DFT-r2SCAN predicts that the (010) surface of Zn2SeTe [Cm] (8.3 Å film) has a surface energy σ of 0.3 J/m^2.
DFT-HSE06 gives the neutral point defect V_{Cu} in orthorhombic CuFe₂Ge₂ [No. 51] (30-atom host supercell, chemical potentials taken from the elemental phases) (remark: doubtful: it includes the strain energy of another functional's geometry) a defect formation enthalpy ΔHf of 0.3 eV.
DFT-PBEsol predicts that orthorhombic AuBa₂In₄Pd₃ [No. 21] has a near-Fermi-level density of states (DOS, window half-width ≈ 0.4 eV) of 0.568 states/eV per atom.
DFT (LDA) gives the (0001) hexagonal In₃Mg₄ surface [No. 176] (7.9 Å thick) (remark: doubtful: it includes the strain energy of another functional's geometry) a surface energy σ of 0.6 J/m^2.
DFT-r2SCAN predicts that tetragonal CuGe₂PtSr [No. 119] has a unit-cell parameter a of 4.323 Å, a unit cell dimension c of 10.32 Å, a crystallographic density Dx of 8.466 g/cm³, a mean nearest-neighbour (NN) spacing of 2.665 Å and a minimum distance between any two atoms of 2.498 Å.
r²SCAN+D4 predicts that the neutral point defect V_{In} (site 1 of 7) in rhombohedral As₄In₇P₂Sb [No. 160] (42-atom host supercell, chemical potentials taken from the elemental phases) (remark: doubtful: it includes the strain energy of another functional's geometry) has a defect formation enthalpy ΔHf of 4.4 eV.
r²SCAN+SOC gives the point defect As_{P} (next to 4 Nb, 4 P and 1 Ta) in tetragonal NbP₂Si₂Ta [No. 99] (1/16 substitution) a substitution energy E_sub of 0.3 eV.
DFT-r2SCAN predicts that the (100) surface of Ti2Ru [I4/mmm] (7.6 Å film) has a near-Fermi-level density of states (DOS, window half-width ≈ 0.2 eV) of 0.857 states/eV per atom.
DFT (LDA) predicts that the (010) monoclinic FeIr₅ surface [No. 8] (5.4 Å thick) has a work function Φ of 4.7 eV.
DFT-HSE06 predicts that the (100) surface of Mg6AgAl [I4/mmm] (6.7 Å film) has a work function Φ of 3.6 eV.
DFT-PBEsol predicts that a film with its surfaces parallel to the (001) planes of BaNiSi (~8 Å thick, indexed on the ordered crystal's axes, outermost Si replaced by Ge) has a mean nearest-neighbour (NN) spacing of 2.546 Å, a height difference Δz between the highest and lowest atoms of 6.454 Å and a dNN between a substituted site and the rest of the film of 2.255 Å.
DFT-r2SCAN predicts that Ti substituting for Ta (next to 12 Co, 1 Ta and 3 W) in Ta3WCo8 [P3m1] (1 in 9) has a unit-cell parameter a of 4.685 Å, a unit cell dimension c of 7.661 Å, an average distance from the dopant site to its 16 nearest neighbors of 2.764 Å and a volume change per atom of -0.322 %.